First-principles data

Within PBE+D3(BJ), an isolated sheet of portlandite CaH₂O₂ (1 layer) is found to have a height between the outermost atoms of 4.227 Å and a lattice constant a of 3.605 Å.